monoclinic HfO2(001) on amorphous SiO2, Hf atom (bonded to 6 O at 2.02 to 2.64 Å and 1 Si at 2.69 Å; 1.9 Å from the defect's centre; 1.1 Å into the monoclinic HfO2 from the interface) at an O vacancy (charge -1; spin moment 1 μB; 0.6 Å into the amorphous SiO2 from the interface) in a stack by PBEsol ΔSCF on HSE06 geometries (remark: atoms' shifts narrowly missed their lab check; one small model of the interface; the frozen core made Hf's shifts 21% too large in test molecules) -> initial-state contribution to the Hf 4f core-level shift relative to the same atom without the defect -0.93 eV, core-hole screening contribution to the Hf 4f shift with respect to the same atom in the absence of the defect -0.63 eV